Calculated properties

1. CsCl-type ZnTi: r²SCAN bulk modulus B 126 GPa